Calculated properties

formula & symmetry & system & method & remark & result \\
\hline
layered Ruddlesden-Popper perovskite Sr$_{3}$Ti$_{2}$O$_{7}$ & - & (001) film at +2% biaxial strain, space group Fmm2, the ideal Ruddlesden-Popper cell's axes a ≤ b, single domain at 0 K and fixed strain & r²SCAN+rVV10 with PBEsol's Born charges and ε∞ & this method missed its lab check; functionals give different space groups; the cell is polar, so this may be a frozen ferroelectric's response & out-of-plane ε$_{r}$ between E = −1 and +1 MV/cm 23.6; field-induced polarization perpendicular to the film at 1 MV/cm 2.00 μC cm⁻²; out-of-plane energy storage density at 1 MV/cm 1.00 J/cm³ \\
substitutional Sn on an Ga site near the amorphous SiO$_{2}$/amorphous InGaZnO$_{4}$ interface & - & 6.3 Å from interface 1 on the amorphous InGaZnO$_{4}$ side & HSE & one site in one model; shallow levels aren't counted & stable charge state across the a-InGaZnO$_{4}$ band gap 1 e \\
polar orthorhombic (Pca21) HfO$_{2}$ with Lu on 18.8% of the cation sites and compensating vacancies on 4.69% of the O sites & - & zero pressure, one Hf$_{26}$Lu$_{6}$O$_{61}$ SQS & GGA-PBEsol & not checked against measurements; the polar phase is strongly distorted; a more distorted form of the stress-free polar phase is lower & VRH bulk modulus 201 GPa; G$_{H}$ 83 GPa \\
a-Al$_{2}$O$_{3}$ (7.2 OH/nm²) & - & reaction O-[C4H12NSi]* + MoF6 → O-MoF5* + [C4H12NSi]F at a full inhibitor layer of bis(dimethylamino)dimethylsilane (bound by SiMe2(NMe2)2 + H* → SiC4H12N* + C2H7N; 1.8 per nm²), surface cell area 1.11 nm² & rev-vdW-DF2//r²SCAN+rVV10 & not checked against measurements; one patch of a glass that a learned potential made; the slab has a lower form & adsorbed-product state energy with respect to the isolated reactants -1.23 eV; reaction energy between isolated reactants and isolated products -0.62 eV \\
hexagonal GaN & P6$_{3}$mc, hexagonal & substitutional Mg on the Ga site at a pure-screw threading dislocation (b = c), b = [0001], line direction [0001], lowest-energy core found, one defect every 10.4 Å along the line & dielectric-dependent r²SCAN hybrid on r²SCAN geometries & the same calculation in r2SCAN missed its lab check in Si & segregation energy from the bulk (charge state -1) to the dislocation core (charge state 0), Fermi level at mid-gap, sign chosen so that positive means attraction 0.83 eV \\
Ta-terminated rock-salt TaN(111), 7 atomic planes thick, sandwiched between CsCl-type RhAl(110) & - & bottom/middle/top, surface cell ratio 8:12:8, ε$_{max}$ = 2.9%, in-plane rotation of close-packed rows between adjacent crystals 7° (lower interface), 7° (upper interface) & r²SCAN & an idealized interface; a layer is distorted or partly rebuilt & d$_{interlayer}$ (bottom RhAl/TaN) 2.37 Å; minimum Al-N distance at the interface between the lower RhAl and the TaN 3.77 Å; minimum Al-Ta distance at the interface between the lower RhAl and the TaN 2.69 Å; minimum Rh-N distance at the interface between the lower RhAl and the TaN 3.52 Å; minimum Rh-Ta distance at the interface between the lower RhAl and the TaN 2.53 Å \\
amorphous In-Ga-Zn-O (In:Ga:Zn = 2:2:1) & - & In atom (bonded to 6 O at 2.10 to 2.25 Å), undefected host, quenched structure no. 8 & LAK on r²SCAN geometries & such values missed their lab check, which had only other elements; a learned potential made the glass & indium-115 quadrupolar coupling C_Q 127 MHz \\
zinc-blende GaAs & F$\bar{4}$3m, cubic & carbon substituting for gallium, charge state q = 0, spin S = 1/2 & HSE06 (partly with r²SCAN force constants) + T-matrix and Boltzmann transport & the same calculation in r2SCAN missed its lab check; leaves out scattering by the defect's spin or reorientation; the change in the bonds probably reaches beyond the atoms calculated; from a small supercell, whose images affect the defect strongly & critical defect density n$_{c}$ for a 10% loss of lattice thermal conductivity (LTC) at 300 K 1.4e+19 per cm³; critical defect density n$_{c}$ for a 50% loss of lattice thermal conductivity (LTC) at 300 K 1.9e+20 per cm³ \\
gaseous WI5 & - & name: tungsten pentaiodide & PBE0-D3(BJ)//ωB97X-D3(BJ) & not checked against measurements & vertical ionization energy 7.70 eV; adiabatic electron affinity E$_{ea}$ 3.61 eV \\
complex stacking fault on (1 1 1) with displacement vector 1/6[1 1 -2] in L12 Al3Li & - & - & GGA-PBEsol & not checked against measurements & stacking fault energy 0.239 J/m² \\
amorphous In-Ga-Zn-O (In:Ga:Zn = 2:1:1) & - & Ga atom (bonded to 4 O; 2.34 Å from the defect) at interstitial H (charge -1; as a hydroxyl; nearest metals Ga at 2.3 Å, Ga at 2.4 Å, Zn at 2.6 Å, Zn at 2.6 Å and Zn at 2.6 Å) & r²SCAN & not checked against measurements; a learned potential made the glass; it may ionize in a larger cell; metals trap two of the electrons, and in HSE06 such forms are almost never as stable as charge +1; without the cell's charged background, about 0.2 eV higher per unit of positive charge; with the core hole its sign may differ & initial-state Ga 1s core-level binding energy shift relative to the Ga average in the defect-free film 0.22 eV; initial-state chemical shift of the Ga 1s XPS binding energy from the same atom's defect-free value -0.01 eV \\
amorphous HfO2 with 6.7 OH per nm² & - & (dimethylamino)trimethylsilane adsorbed, 1.19 nm² cell & optB88-vdW//r²SCAN+rVV10 & not checked against measurements; one patch of a glass that a learned potential made & energy of molecular adsorption, with negative values meaning bound -1.18 eV \\
the gas-phase dissociative electron attachment e⁻ + ZnMeEt → ZnMe + C2H5⁻ & - & - & ωB97M-V//ωB97X-D3(BJ) & not checked against measurements & thermochemical threshold at 0 K 3.13 eV \\
gas-phase dissociative ionization e⁻ + BMe(OMe) → B(OMe) + CH3⁺ + 2 e⁻ & - & - & ωB97M-V//ωB97X-D3(BJ) & not checked against measurements & thermochemical threshold at 0 K 12.02 eV \\
gas-phase reaction Ti(NMe2)3(NiPr2) → Ti(NMe2)3 + NiPr2 & - & - & ωB97M-V//PBE0-D3(BJ) & not checked against measurements & BDE at 298 K 316.0 kJ/mol; ΔG$_{rxn}$ at 298 K and 1 bar 253 kJ/mol; ΔG$_{rxn}$ at 500 K and 1 bar 209 kJ/mol; ΔG$_{rxn}$ at 700 K and 1 bar 167 kJ/mol \\
Si(100)-(2×1), with one OH and one H on each dimer, and every OH on the same side of the row & - & Si atom (in Cl2HSi; bonded to H and 2 Cl, and to O of the surface) of reacted SiHCl3 (split into Cl2H2OSi (with OH from the slab, with no bond to the surface) and Cl (on Si)), coverage 0.85 per nm² & r²SCAN ΔSCF on r²SCAN+rVV10 geometries & not checked against measurements; other products may be lower & Si 2p3/2 XPS chemical shift with respect to Si bound to H and 3 Cl in gas-phase SiHCl$_{3}$ -2.17 eV; initial-state part of the Si 2p3/2 shift (relative to Si bonded to H and 3 Cl in gaseous SiHCl3) -1.28 eV; final-state (screening) part of the Si 2p3/2 shift (relative to Si bonded to H and 3 Cl in gaseous SiHCl3) -0.89 eV \\